DFT results

| Formula | Symmetry | Theory | Result |
|---|---|---|---|
| Tl4SiS4 | Cc | HSE06 | electronic dielectric constant 7.00; RI 2.65; linear birefringence 0.127; reflectance in the transparent region below the gap 0.204; electronic polarizability α_e 38.6 Å³ per formula unit |
| orthorhombic MoGe2 | - | r2SCAN | root-mean-square displacement of molybdenum atoms along a at 298 K 0.051 angstrom; √⟨u_b²⟩ of Mo at 298 K 0.051 angstrom; u_rms,∥c(Mo, 298 K) 0.048 angstrom; root-mean-square displacement of germanium atoms along a at 298 K 0.062 angstrom; √⟨u_b²⟩ of Ge at 298 K 0.062 angstrom; u_rms,∥c(Ge, 298 K) 0.064 angstrom |